First-principles data

PET-MAD-S 1.6 (machine-learned potential) run on GaAlAsSb (space group P3m1) finished: ΔH_f = -0.36 eV/atom